Q: What does r2SCAN give for CoP2 (P21/c)?
A: The formation energy is -0.52 eV/atom.

Task: estimate the PBE result for Li2PtSn (F-43m).
Answer: formation energy -0.65 eV/atom

Q: What does r2SCAN+rVV10 give for Pd5Pb4 (P-3m1)?
A: The formation energy is -0.17 eV/atom.

Task: estimate the r2SCAN+rVV10 result for LaScSb (I4/mmm).
Answer: formation energy -1.05 eV/atom

Q: What does r2SCAN+rVV10 give for CsRh2Sb2 (I4/mmm)?
A: The formation energy is -0.57 eV/atom.

Q: What does r2SCAN give for Bi5Cu3I12 (R3) (spin polarisation off)?
A: The formation energy is -0.33 eV/atom.

Q: What does r2SCAN give for SrAl2S4 (I4/m)?
A: The formation energy is -1.61 eV/atom.

Task: estimate the r2SCAN result for double perovskite Pb2ScSbO6.
Answer: formation energy -2.04 eV/atom